Computed values

H segregated at the Σ3 (112)[1$\bar{1}$0] symmetric tilt grain boundary in fcc Ir, lowest-energy interstitial site, one solute atom per 0.72 nm² / r²SCAN (remark: this method missed its lab check) / segregation energy from an interstitial site in bulk Ir (negative if bound) -0.71 eV